Simulation summary

Compound & Symmetry & expt. & Method & Remark & Result \\
\hline
rhombohedral TiF3 & R-3c & formation enthalpy -1436.2 kJ/mol, or -3.7213 eV/atom (298 K) & PET-OMATPES (a learned potential that was trained on r2SCAN), at its own relaxed structure and not DFT's & in space group Pm-3m & E$_{f}$ -3.62 eV per atom \\
Be2SiO4 & R-3 & refractive index 1.654 (phenacite, at 589 nm, single listed index), size of the birefringence 0.016 (phenakite, single crystal, at 589 nm) & PBE+D3 & of the electrons alone, at long wavelengths & RI 1.70; birefringence 0.0158 \\